Li2NiSiO4 (space group Pmn21) by r2SCAN+U, an upper bound -> energy barrier for polarization reversal 111.1 meV per atom